Calculations on tetragonal KYNb2O6 (space group #121) with vdW-DF-C09 yield an atomic volume of 12.4 Å^3/atom. Calculations on monoclinic La3In4Ge2 (space group #12) (+1.5% biaxial strain in the (001) plane) with DFT (PBEsol) yield an atomic volume of 27.3 Å^3/atom. Calculations on Hf2FeSi (space group Amm2) with hybrid DFT (HSE06) (remark: doubtful: the cells may be in different spin or electronic states, so their differences needn't come from the stated change) yield an atomic volume of 16.7 Å^3/atom. Calculations on rhombohedral RuNi2Si4 (space group #166) with SG4 yield an atomic volume of 13.2 Å^3/atom. With Hartree-Fock, we obtain for orthorhombic FrRbMnF5 (space group #47) an atomic volume of 23.1 Å^3/atom. With DFT (r2SCAN), we obtain for YSc4GaN6 (space group P3m1) an atomic volume of 11.6 Å^3/atom. With MACE-MPA-0 (machine-learned potential), we obtain for tetragonal ZrNiGe2 (space group #129) an atomic volume of 16.4 Å^3/atom. With DFT (PBEsol), we obtain for cubic DyAuPd4 (space group #216) an atomic volume of 16.9 Å^3/atom.